## Ga3AlP4 (P-43m), Ru on Al's site, an ordered alloy
DFT-r2SCAN results
distance from the Ru atom to its nearest neighbour, P (charge +1): 2.28 Å
displacement of the Ru atom from the lattice site (charge +1): 0.01 Å
distance from the Ru atom to its nearest neighbour, P (charge 0): 2.29 Å
displacement of the Ru atom from the lattice site (charge 0): 0.10 Å
distance from the Ru atom to its nearest neighbour, P (charge -2): 2.31 Å
displacement of the Ru atom from the lattice site (charge -2): 0.01 Å